Calculated properties

Within ωB97M-V/SMD//B3LYP-D4 with 12 explicit outer waters plus a DLPNO-CCSD(T) correction found without them, the displacement of H₂O from [Ir(NH₃)₅(H₂O)]³⁺ by NH₃ to form [Ir(NH₃)₆]³⁺ in aqueous solution (remark: the same calculation in ωB97M-V/SMD missed its lab check; the method's mean absolute error on like measurements is 2.3 log units) is found to have a binding constant expressed as log10 K at 25 °C of 8.4. Within detailed balance with unit sticking on r2SCAN+rVV10//rev-vdW-DF2, HCHO adsorbed on the Mo (321) facet (remark: the same calculation in rev-vdW-DF2 missed its lab check on binding energies) is found to have a log10 of the thermal desorption rate constant k_des in s⁻¹ at 200 °C of -12.5, a log10 of the thermal desorption rate constant k_des in s⁻¹ at 300 °C of -7.4 and a log10 of the thermal desorption rate constant k_des in s⁻¹ at 400 °C of -3.8. Within r²SCAN, Si segregant at the Ti-terminated Rh(111)/TiN(111) coincidence interface (most open Rh site, solute density 1/1.00 nm⁻², coincidence cell 16:13, twist 13.9°, ε(TiN) = -0.4%, -0.4%) (remark: not checked against measurements; an idealized interface, with no sites tried inside the TiN) is found to have a segregation energy from substitutional solution in bulk rhodium (negative when the solute is bound) of 0.40 eV. Within r2SCAN ΔSCF, the complex formed by an interstitial hydrogen atom and an aluminum dopant on a silicon site in low quartz (silica) (charge 0, atom: Al with 4 O at 1.69 to 1.89 Å, part of the defect) (remark: such values missed their lab check, which had only other elements) is found to have an Al 2p core-level binding energy shift relative to substitutional Al on the Si site in charge state -1 of 1.75 eV, an Al 2p initial-state CLS vs. Al_Si (q = -1) of 1.72 eV and a core-hole screening contribution to the Al 2p binding-energy shift with respect to substitutional Al_Si with charge -1 of 0.03 eV. Within ωB97M-V//ωB97X-D3(BJ), gaseous TaF4(OH2) (name: aquatetrafluorotantalum) (remark: not checked against measurements) is found to have an IE_ad of 6.64 eV. an additional copper atom in the amorphous La₂Si₂O₇ matrix (charge: +1, configurational average over supercells) was studied in PBEsol on r2SCAN geometries (remark: not checked against measurements; a learned potential made the glass; a lower path may be missing), where its barrier for 10 Å migration out of its deepest site equals 1.45 eV. Within r²SCAN, an O vacancy near the interface of SiO2 on the polar faces of 4H-SiC (0.4 Å into the amorphous SiO2 from interface 2, the C face, (000-1), of 4H-SiC against SiO2, total charge +1, reaction: among the atoms of Si-H-C, a step that breaks C-H and forms C-Si and O-H) (remark: one path at one site in one model; a more direct path may be much lower; more than one step, with one saddle converged; the products have a lower arrangement; only H's modes are counted; not checked against measurements) is found to have a ZPE correction to the forward barrier (H) of -0.134 eV, a ZPE correction to the forward barrier (D) of -0.095 eV, a zero-point shift of the backward barrier, protium of -0.157 eV, a zero-point energy correction to the reverse barrier for deuterium of -0.111 eV, a change in reaction energy due to zero-point energy, for hydrogen of 0.023 eV and a ZPE correction to the reaction energy (D) of 0.016 eV. MgBaSi (space group #129) (DFT-r2SCAN optimised crystal structure) was studied in r2SCAN + spin-orbit coupling + Boltzmann transport with a constant relaxation time (remark: the same calculation in r2SCAN missed its lab check on Hall coefficients for a constant mean free path; its Fermi surface is small, so slight doping could change this greatly; the mean Hall coefficient's sign depends on the scattering that is assumed; so anisotropic that a polycrystal's value can lie far from the mean), where its ordinary Hall coefficient R_0 at 295 K in a weak field parallel to a (negative for electron-like carriers) equals -37.4 ×10⁻¹⁰ m³/C, its ordinary part of the weak-field Hall coefficient at 295 K for H//c (R_H < 0 if electron-like) equals -32.6 ×10⁻¹⁰ m³/C and its ordinary ⟨R_H⟩ (295 K, B → 0, orientation average) equals -35.8 ×10⁻¹⁰ m³/C. Mo(CO)₆ on amorphous Si₃N₄ bearing NH₂ and NH at 4.3 and 4.3 per nm², respectively (associative (non-dissociative) adsorption at 0.86 nm⁻²) was studied in CCSD(T)-corrected RPA+rSE//r2SCAN+rVV10 (remark: not checked against measurements; the cluster correction is less sure than usual; one small patch, and a learned potential made the glass; the surface is metastable, as it has a lower form; at best metastable, as a reacted form is lower in r2SCAN+rVV10), where its adsorption energy, defined as E(adsorbate/surface) − E(surface) − E(free adsorbate) equals -0.48 eV. Within harmonic transition-state theory on rev-vdW-DF2, the reaction SiH3OC(CH3)(CHC(CH3)(O))* → SiH2OC(CH3)(CHC(CH3)(O))* + H* on Co/Si-terminated CoSi(100) (remark: this method missed its lab check on barriers; it probably has a faster way to split) is found to have a common logarithm of the rate constant of the back reaction in s⁻¹ per site, at 300 °C and unit coverages of 8.4 and a log10 of the reactive sticking coefficient at 300 °C of 0.0. Within HISS + transition-state theory with r2SCAN prefactors, O vacancy in amorphous In–Zn–O with a cation ratio In:Zn of 5:1 (sample #6, 174 atoms) (remark: a learned potential made the glass; not checked against measurements; the highest saddle's energy is only estimated) is found to have a defect diffusivity at 100 °C in charge state +2, as log10(D in cm²/s) of -20.0, a defect diffusivity at 200 °C in charge state +2, as log10(D in cm²/s) of -16.0, a defect diffusivity at 300 °C in charge state +2, as log10(D in cm²/s) of -13.4 and a defect diffusivity at 400 °C in charge state +2, as log10(D in cm²/s) of -11.6. Within rev-vdW-DF2, the band of the symmetric N-C stretch of CH3 bonded to N (mixed with the rock of CH3 bonded to N; Si-N stretch of N bonded to two C and Si; one mode per cell) at the reacting site after the step SiMe3(NMe2) → SiMe3* + NMe2* on bare Si(100), with buckled dimers (p(2×2)) (1.2 nm² cell) (remark: the product may have lower forms) is found to have an average length of the stretching bonds of 1.455 Å.